First-principles data

Calculations on a vacancy of N next to interstitial H in wurtzite GaN in P63mc (charge +1, spin 1/2, about Cs symmetry, nucleus: Ga with 4 N at 1.94 to 1.95 Å, 3.12 Å from the atom with the most spin, mean of 2 alike) with DD-PBE0 on HSE06 geometries (remark: this charge is never the stable one; the isotropic part lacks core polarization) yield an isotropic ⁶⁹Ga hyperfine coupling a of 51.6 MHz and an axial ⁶⁹Ga hyperfine coupling b (A∥ = a + 2b) of 2.86 MHz.